Calculated properties

compound & symmetry & functional & result \\
\hline
α-SnO & P4/nmm & r²SCAN+rVV10 & thermal expansion at 300 K (a) 9.7 ppm/K; thermal expansion at 300 K (b) 9.7 ppm/K \\
Li2CdGeO4 & No. 31 & r2SCAN meta-GGA & thermal expansion at 300 K (a) 4.4 ppm/K; thermal expansion at 300 K (b) 16.3 ppm/K; thermal expansion at 300 K (c) 8.8 ppm/K \\